Simulation summary

At the r²SCAN+rVV10 level, Eu1 Li2 Te2 (P3̄m1) shows a calculated density of 5.07 g/cm^3, an energy relative to the most stable decomposition products of 9 meV atom⁻¹ and a cohesive energy (E_coh) of 3.62 eV atom⁻¹. At the r2SCAN level, BaPtP (P-6m2) shows a calculated density of 8.30 g/cm^3, an energy relative to the most stable decomposition products of 69 meV atom⁻¹, a cohesive energy (E_coh) of 4.88 eV atom⁻¹ and a DOS at the Fermi level of 0.44 per eV per atom.